amorphous indium gallium zinc oxide with an atomic ratio of In:Ga:Zn = 3:1:1, O atom (bonded to 2 Ga; 3.18 Å from the defect) at interstitial H (charge -1; as H on metal; nearest metals In at 1.8 Å, In at 2.2 Å, Ga at 2.9 Å, In at 3.0 Å and Zn at 3.7 Å) by LAK on r2SCAN geometries (remark: such values missed their lab check; a learned potential made the glass; usually not the lowest form at this charge; includes a lasting rearrangement of the glass) → ¹⁷O quadrupolar coupling constant C_Q -5.81 MHz
B solute atom at the [1-10]-axis Σ11 symmetric tilt CSL boundary on the (113) plane of fcc Rh, solute coverage of one atom per 0.84 nm² by DFT-r2SCAN (remark: this method missed its lab check) → minimum segregation energy over all sites, relative to an interstitial site in bulk Rh (negative if bound) -0.84 eV